tetragonal Al₂CS (P4̄m2) (at 3 GPa) was studied in M11, where its calculated band gap equals 5.8 eV.